First-principles data

At the r2SCAN+rVV10 level, the band of the Si-H stretch of SiH2 bonded to C and Cl (2 modes per cell) at the reacting site after the step SiH2Cl2(g) → SiH2Cl* + Cl* (at the two atoms of one dimer (bare Si and bare C)) on otherwise H-covered Si(001)-2×1 (2.4 nm² cell) (remark: not checked against measurements; this method's intensities are noisy on Si and Ge, and weak ones by twofold or more; the product may have lower forms) shows an infrared intensity (per cell, field normal to the surface) of 4.4 km/mol.
According to rev-vdW-DF2, the band of the bend of OH bonded to Hf and Si (one mode per cell) at the reacting site before the step O-HfCl3* + H2S → O-HfCl2(SH)* + HCl (earlier: HfCl4 binds at O-H and loses Cl as HCl) on Q³ α-cristobalite SiO$_2$(101) surface (4.9 SiOH nm⁻²) (in-plane cell area of 1.6 nm²) (remark: not checked against measurements) has an infrared intensity (per cell, field normal to the surface) of 83 km/mol.